{"formula": "monoclinic Cs2S5Sn2", "sg": "C2", "xc": "r2SCAN+rVV10", "total magnetic moment per atom [μB per atom]": 0.00}
{"formula": "Cr2B", "sg": "I4/mcm", "xc": "DFT (r2SCAN)", "total magnetic moment per atom [μB per atom]": 0.00}
{"formula": "tetragonal C2N2Si3Zn", "sg": "P-4m2", "xc": "DFT (r2SCAN)", "total magnetic moment per atom [μB per atom]": 0.00}
{"formula": "tetragonal BeSb2", "sg": "I41/amd", "xc": "DFT (r2SCAN)", "total magnetic moment per atom [μB per atom]": 0.00}
{"formula": "tetragonal BaC2Pt", "sg": "P4/nmm", "xc": "r2SCAN+rVV10", "total magnetic moment per atom [μB per atom]": 0.00}
{"formula": "tetragonal Cl2F4HfTl2", "sg": "I4/mmm", "xc": "r2SCAN+rVV10", "total magnetic moment per atom [μB per atom]": 0.00}
{"formula": "tetragonal ClF4K", "sg": "I4/mcm", "xc": "r2SCAN+rVV10", "total magnetic moment per atom [μB per atom]": 0.00}
{"formula": "orthorhombic BBaLiSe3", "sg": "P212121", "xc": "HSEsol", "total magnetic moment per atom [μB per atom]": 0.00}
{"formula": "monoclinic H2IO2Y", "sg": "P21/m", "xc": "r2SCAN+rVV10", "total magnetic moment per atom [μB per atom]": 0.00}
{"formula": "monoclinic Ba7S21Ta6", "sg": "C2/c", "xc": "DFT (r2SCAN)", "total magnetic moment per atom [μB per atom]": 0.00}
{"formula": "cubic AlOsPdSc", "sg": "F-43m", "xc": "DFT (r2SCAN)", "total magnetic moment per atom [μB per atom]": 0.00}
{"formula": "hexagonal Cl3GeNa", "sg": "P63", "xc": "HSEsol", "total magnetic moment per atom [μB per atom]": 0.00}
{"formula": "trigonal AgClS3Sc2", "sg": "P3m1", "xc": "r2SCAN+rVV10", "total magnetic moment per atom [μB per atom]": 0.00}
{"formula": "monoclinic Fe3GeO6", "sg": "Cc", "xc": "r2SCAN+U", "total magnetic moment per atom [μB per atom]": 0.90}
{"formula": "rhombohedral O7PVZr", "sg": "R3m", "xc": "r2SCAN+U", "total magnetic moment per atom [μB per atom]": 0.00}
{"formula": "orthorhombic BiClLa4O4", "sg": "Cmmm", "xc": "r2SCAN+rVV10", "total magnetic moment per atom [μB per atom]": 0.00}
{"formula": "tetragonal Ba2MnO6Ta", "sg": "I4/mmm", "xc": "DFT (PBE)", "total magnetic moment per atom [μB per atom]": 0.00}
{"formula": "rhombohedral Co2LuSb2V", "sg": "R3m", "xc": "DFT-LDA", "total magnetic moment per atom [μB per atom]": 0.00}
{"formula": "orthorhombic BiScSe3", "sg": "Pnma", "xc": "DFT (PBE)", "total magnetic moment per atom [μB per atom]": 0.00}
{"formula": "Cl8FeLi6 Suzuki phase", "xc": "r2SCAN+U", "total magnetic moment per atom [μB per atom]": 0.00}
{"formula": "trigonal Rb2S6Sb2Ti", "sg": "P-3", "xc": "r2SCAN+rVV10", "total magnetic moment per atom [μB per atom]": 0.00}
{"formula": "monoclinic Al2Mg2MnN5", "sg": "C2", "xc": "r2SCAN+rVV10", "total magnetic moment per atom [μB per atom]": 0.20}
{"formula": "AgTe2I", "sg": "P21", "xc": "r2SCAN+rVV10", "total magnetic moment per atom [μB per atom]": 0.00}
{"formula": "tetragonal BaGeZn3", "sg": "I4mm", "xc": "DFT (r2SCAN)", "total magnetic moment per atom [μB per atom]": 0.00}